DFT-r2SCAN run on Mg2CuAg in P4/mmm finished: Bader volume averaged over Mg sites = 6.1 Å^3, Bader volume averaged over Cu sites = 25.3 Å^3, Bader volume averaged over Ag sites = 29.2 Å^3
DFT-r2SCAN run on Zr3Rh9Sn3Si2 in P-62m finished: average interband ε₂ between 800 and 2500 nm = 30
r2SCAN+rVV10 run on BaY2PdSe4 in Cmcm finished: energy above the convex hull = 50 meV/atom, atomisation energy per atom = 5.25 eV atom⁻¹, density = 5.96 g/cc
DFT-r2SCAN run on SnSbF5 in Cc finished: average Sn Bader charge = 1.63 e, average Sb Bader charge = 2.24 e, average F Bader charge = -0.78 e